{"formula": "Ga5P2As2Sb", "sg": "R3m, No. 160", "xc": "r²SCAN", "energy of formation [eV per atom]": -0.39}
{"formula": "K2Fr4ICl5", "sg": "P-3m1, No. 164", "case": "at a pressure of 4 GPa", "xc": "PBEsol", "hole mass (harmonic mean over directions) [m_e]": 1.222}
{"formula": "AgMnI4", "sg": "C2", "xc": "LDA", "remark": "not the ground state; doubtful: it includes the strain energy of another functional's geometry", "energy of formation [eV per atom]": -0.53}
{"formula": "AgBa2SbO6", "sg": "I4/m, No. 87", "case": "uniaxial strain ε = +1.2% along [001]", "xc": "HSE06", "volume [Å³ per atom]": 14.6}